Computed values

When potassium tetrafluoroargentate(III) (space group I4/mcm, No. 140) is calculated with r2SCAN, the bulk modulus B$_{0}$ is 29 GPa.
When As$_{2}$AuLi$_{5}$ (space group P6$_{3}$/mmc, No. 194) is calculated with r2SCAN, the bulk modulus B$_{0}$ is 40 GPa.
When CLuNi (space group P4$_{2}$/mmc, No. 131) is calculated with r2SCAN, the bulk modulus B$_{0}$ is 154 GPa.
We ran r2SCAN on La2NiSnTe (space group P63/mmc) and found that its bulk modulus B$_{0}$ is 65 GPa.